[a learned potential, which relaxed it where DFT didn't] CrZr3O9 (P-3): equilibrium volume predicted by a machine-learned interatomic potential = 14.10 A^3/atom, formation energy (MLIP relaxation, no DFT) = -3.063 eV atom⁻¹, energy above the convex hull after relaxation with a machine-learned potential alone = 38 meV atom⁻¹
[the learned potential PET-MAD, at its own relaxed structure and not DFT's] Cs3MgCl5 (I4/mcm): equilibrium volume predicted by a machine-learned interatomic potential = 35.05 A^3/atom, formation energy (MLIP relaxation, no DFT) = -2.275 eV atom⁻¹, energy above the convex hull after relaxation with a machine-learned potential alone = 6 meV atom⁻¹
[the learned potential PET-MAD, at its own relaxed structure and not DFT's] orthorhombic Na₃InCl₆ (Cmcm): equilibrium volume predicted by a machine-learned interatomic potential = 26.67 A^3/atom, formation energy (MLIP relaxation, no DFT) = -1.817 eV atom⁻¹, energy above the convex hull after relaxation with a machine-learned potential alone = 16 meV atom⁻¹
[a learned potential, which relaxed it where DFT didn't] monoclinic Sc₂InCl₄F₃ (P2/m): equilibrium volume predicted by a machine-learned interatomic potential = 23.21 A^3/atom, formation energy (MLIP relaxation, no DFT) = -2.869 eV atom⁻¹, energy above the convex hull after relaxation with a machine-learned potential alone = 18 meV atom⁻¹
[a learned potential, which relaxed it where DFT didn't] tetragonal K₂RuVO₆ (I4mm): equilibrium volume predicted by a machine-learned interatomic potential = 11.96 A^3/atom, formation energy (MLIP relaxation, no DFT) = -1.757 eV atom⁻¹, energy above the convex hull after relaxation with a machine-learned potential alone = 130 meV atom⁻¹
[the learned potential PET-OMATPES, at its own relaxed structure and not DFT's] tetragonal Na₃Ni₄As₄ (P4mm): equilibrium volume predicted by a machine-learned interatomic potential = 18.95 A^3/atom, formation energy (MLIP relaxation, no DFT) = -0.378 eV atom⁻¹, energy above the convex hull after relaxation with a machine-learned potential alone = 45 meV atom⁻¹
[a learned potential, which relaxed it where DFT didn't] monoclinic Sr₂ReO₅ (C2/m): equilibrium volume predicted by a machine-learned interatomic potential = 14.62 A^3/atom, formation energy (MLIP relaxation, no DFT) = -2.523 eV atom⁻¹, energy above the convex hull after relaxation with a machine-learned potential alone = 59 meV atom⁻¹
[a learned potential, which relaxed it where DFT didn't] orthorhombic Na₂W₆O₁₇ (Immm): equilibrium volume predicted by a machine-learned interatomic potential = 12.16 A^3/atom, formation energy (MLIP relaxation, no DFT) = -2.166 eV atom⁻¹, energy above the convex hull after relaxation with a machine-learned potential alone = 58 meV atom⁻¹
[the learned potential PET-OMat, at its own relaxed structure and not DFT's] orthorhombic HoMgCu₂Au₂ (C222₁): equilibrium volume predicted by a machine-learned interatomic potential = 17.72 A^3/atom, formation energy (MLIP relaxation, no DFT) = -0.453 eV atom⁻¹, energy above the convex hull after relaxation with a machine-learned potential alone = 81 meV atom⁻¹
[a learned potential, which relaxed it where DFT didn't] CsMn2Cd2P3 (R3m): equilibrium volume predicted by a machine-learned interatomic potential = 24.17 A^3/atom, formation energy (MLIP relaxation, no DFT) = -0.327 eV atom⁻¹, energy above the convex hull after relaxation with a machine-learned potential alone = 129 meV atom⁻¹
[the learned potential PET-MAD, at its own relaxed structure and not DFT's] CsBiF4 (C2221): equilibrium volume predicted by a machine-learned interatomic potential = 19.61 A^3/atom, formation energy (MLIP relaxation, no DFT) = -2.731 eV atom⁻¹, energy above the convex hull after relaxation with a machine-learned potential alone = 38 meV atom⁻¹
[a learned potential, which relaxed it where DFT didn't] LaMn6GaSi5 (R3m): equilibrium volume predicted by a machine-learned interatomic potential = 14.85 A^3/atom, formation energy (MLIP relaxation, no DFT) = -0.260 eV atom⁻¹, energy above the convex hull after relaxation with a machine-learned potential alone = 177 meV atom⁻¹
[the learned potential PET-OMATPES, at its own relaxed structure and not DFT's] orthorhombic GdScTa₂B₆ (Pmn2₁): equilibrium volume predicted by a machine-learned interatomic potential = 11.43 A^3/atom, formation energy (MLIP relaxation, no DFT) = -0.721 eV atom⁻¹, energy above the convex hull after relaxation with a machine-learned potential alone = 61 meV atom⁻¹
[a learned potential, which relaxed it where DFT didn't] rhombohedral NiPtO₆H₆ (R3): equilibrium volume predicted by a machine-learned interatomic potential = 7.53 A^3/atom, formation energy (MLIP relaxation, no DFT) = -1.035 eV atom⁻¹, energy above the convex hull after relaxation with a machine-learned potential alone = -3 meV atom⁻¹
[the learned potential PET-MAD, at its own relaxed structure and not DFT's] Sr3RhTe2 (P-3m1): equilibrium volume predicted by a machine-learned interatomic potential = 34.23 A^3/atom, formation energy (MLIP relaxation, no DFT) = -1.158 eV atom⁻¹, energy above the convex hull after relaxation with a machine-learned potential alone = 319 meV atom⁻¹
[a learned potential, which relaxed it where DFT didn't] cubic Fe₁₂GeN₄ (Im3̄): equilibrium volume predicted by a machine-learned interatomic potential = 10.67 A^3/atom, formation energy (MLIP relaxation, no DFT) = 0.051 eV atom⁻¹, energy above the convex hull after relaxation with a machine-learned potential alone = 101 meV atom⁻¹
[the learned potential PET-MAD, at its own relaxed structure and not DFT's] hexagonal AlNb₃O₆ (P6₃/mcm): equilibrium volume predicted by a machine-learned interatomic potential = 10.92 A^3/atom, formation energy (MLIP relaxation, no DFT) = -2.730 eV atom⁻¹, energy above the convex hull after relaxation with a machine-learned potential alone = 16 meV atom⁻¹
[a learned potential, which relaxed it where DFT didn't] Li3La3Sb4 (I-43d): equilibrium volume predicted by a machine-learned interatomic potential = 24.46 A^3/atom, formation energy (MLIP relaxation, no DFT) = -1.007 eV atom⁻¹, energy above the convex hull after relaxation with a machine-learned potential alone = 168 meV atom⁻¹
[a learned potential, which relaxed it where DFT didn't] Rh6Al7Si2 (R-3): equilibrium volume predicted by a machine-learned interatomic potential = 14.80 A^3/atom, formation energy (MLIP relaxation, no DFT) = -0.821 eV atom⁻¹, energy above the convex hull after relaxation with a machine-learned potential alone = 109 meV atom⁻¹
[a learned potential, which relaxed it where DFT didn't] monoclinic Na₄Cd₂B₂O₇ (C2): equilibrium volume predicted by a machine-learned interatomic potential = 12.79 A^3/atom, formation energy (MLIP relaxation, no DFT) = -1.981 eV atom⁻¹, energy above the convex hull after relaxation with a machine-learned potential alone = 97 meV atom⁻¹
[the learned potential PET-OMATPES, at its own relaxed structure and not DFT's] tetragonal Ba₃NiO₅ (I4/mcm): equilibrium volume predicted by a machine-learned interatomic potential = 16.89 A^3/atom, formation energy (MLIP relaxation, no DFT) = -2.281 eV atom⁻¹, energy above the convex hull after relaxation with a machine-learned potential alone = 61 meV atom⁻¹
[a learned potential, which relaxed it where DFT didn't] orthorhombic SbBO₃ (Pbcm): equilibrium volume predicted by a machine-learned interatomic potential = 13.27 A^3/atom, formation energy (MLIP relaxation, no DFT) = -2.026 eV atom⁻¹, energy above the convex hull after relaxation with a machine-learned potential alone = 71 meV atom⁻¹
[the learned potential PET-MAD, at its own relaxed structure and not DFT's] tetragonal ScRhC₂ (P4/nmm): equilibrium volume predicted by a machine-learned interatomic potential = 11.73 A^3/atom, formation energy (MLIP relaxation, no DFT) = -0.284 eV atom⁻¹, energy above the convex hull after relaxation with a machine-learned potential alone = 264 meV atom⁻¹
[the learned potential PET-MAD, at its own relaxed structure and not DFT's] monoclinic LuSb₂S₄I (C2/m): equilibrium volume predicted by a machine-learned interatomic potential = 29.46 A^3/atom, formation energy (MLIP relaxation, no DFT) = -0.917 eV atom⁻¹, energy above the convex hull after relaxation with a machine-learned potential alone = 41 meV atom⁻¹
[the learned potential PET-MAD, at its own relaxed structure and not DFT's] monoclinic CuMgSc₂S₄ (P2/m): equilibrium volume predicted by a machine-learned interatomic potential = 17.38 A^3/atom, formation energy (MLIP relaxation, no DFT) = -1.633 eV atom⁻¹, energy above the convex hull after relaxation with a machine-learned potential alone = 175 meV atom⁻¹
[a learned potential, which relaxed it where DFT didn't] cubic Na₃Al₃Sb₄ (I4̄3d): equilibrium volume predicted by a machine-learned interatomic potential = 24.82 A^3/atom, formation energy (MLIP relaxation, no DFT) = -0.245 eV atom⁻¹, energy above the convex hull after relaxation with a machine-learned potential alone = 150 meV atom⁻¹
[a learned potential, which relaxed it where DFT didn't] orthorhombic TmMg₅Tl₂Pb (Amm2): equilibrium volume predicted by a machine-learned interatomic potential = 23.77 A^3/atom, formation energy (MLIP relaxation, no DFT) = -0.200 eV atom⁻¹, energy above the convex hull after relaxation with a machine-learned potential alone = 30 meV atom⁻¹
[the learned potential PET-MAD, at its own relaxed structure and not DFT's] orthorhombic RhHgPb (Cmce): equilibrium volume predicted by a machine-learned interatomic potential = 21.90 A^3/atom, formation energy (MLIP relaxation, no DFT) = 0.040 eV atom⁻¹, energy above the convex hull after relaxation with a machine-learned potential alone = 151 meV atom⁻¹
[a learned potential, which relaxed it where DFT didn't] trigonal Ba₄Mg₂O₃N₂ (P3̄m1): equilibrium volume predicted by a machine-learned interatomic potential = 18.50 A^3/atom, formation energy (MLIP relaxation, no DFT) = -1.885 eV atom⁻¹, energy above the convex hull after relaxation with a machine-learned potential alone = 33 meV atom⁻¹
[the learned potential PET-MAD, at its own relaxed structure and not DFT's] cubic PtZn₃Ga (P2₁3): equilibrium volume predicted by a machine-learned interatomic potential = 14.88 A^3/atom, formation energy (MLIP relaxation, no DFT) = -0.291 eV atom⁻¹, energy above the convex hull after relaxation with a machine-learned potential alone = 97 meV atom⁻¹
[a learned potential, which relaxed it where DFT didn't] triclinic CsTlAl₂O₄ (P1): equilibrium volume predicted by a machine-learned interatomic potential = 16.34 A^3/atom, formation energy (MLIP relaxation, no DFT) = -2.640 eV atom⁻¹, energy above the convex hull after relaxation with a machine-learned potential alone = 18 meV atom⁻¹
[the learned potential PET-OMATPES, at its own relaxed structure and not DFT's] rhombohedral iron orthosilicate (R3m): equilibrium volume predicted by a machine-learned interatomic potential = 9.77 A^3/atom, formation energy (MLIP relaxation, no DFT) = -2.026 eV atom⁻¹, energy above the convex hull after relaxation with a machine-learned potential alone = 15 meV atom⁻¹